Calculated properties

formula; space group; system; theory; result
tetragonal TaPd6Al; P4/mmm, tetragonal; -; AM05; calculated bandgap 0.0 eV
rhombohedral Li2RuCl6; R-3, rhombohedral; -; r²SCAN+D3(BJ); net magnetic moment μ 0.2 Bohr magnetons per atom
orthorhombic SrCaPb2O6; Pmc2_1, orthorhombic; -; SevenNet-0 (machine-learned potential); mean atomic volume 15 A^3/atom
Ni2In3; P-3m1; -; PBEsol; lowest optical phonon frequency at Γ (imaginary shown as negative) 111.2 cm-1
tetragonal Mg2HgZn2Se5; I-4m2, tetragonal; under an applied pressure of 1.5 GPa; HSE06; calculated lowest direct bandgap 1.988 eV
cubic Cu3GeN; Pm-3m, cubic; -; WC; enthalpy of formation 0.3 eV per atom
rhombohedral AuCrS2; R-3m, rhombohedral; -; HSE06; calculated bandgap 1.9 eV
tetragonal CdZn2Ga; P4/mmm, tetragonal; -; r2SCAN; "mass per unit volume 7.327 g/cc; average nearest-neighbor distance 2.557 Å; a-axis lattice constant 3.698 Å; lattice constant c 5.185 Å; average of the 10 shortest interatomic distances from the Cd site 2.866 Å"
tetragonal Mg5PdIn; P4/mmm, tetragonal; -; r2SCAN; density of states N(E) averaged over approximately EF ± 0.2 eV 0.318 states/eV per atom
orthorhombic Ga3AlN3Sb; Amm2, orthorhombic; -; PBEsol; enthalpy of formation -0.1 eV per atom
InGa2Al2P5; I-4m2; -; r2SCAN; mean atomic volume 21 A^3/atom
hexagonal ScRbO2; P6_3/mmc, hexagonal; -; r²SCAN+D3(BJ)-ATM; "lowest optical phonon frequency at Γ (imaginary shown as negative) -109.8 cm-1; average ε∞ 3.647; n_avg (long-wavelength limit, mean over directions) 1.910"